PBEsol predicts that a Sc3In2N5(110) slab (#139) (6.8 Å thick film) has a surface energy of 1.10 J/m2.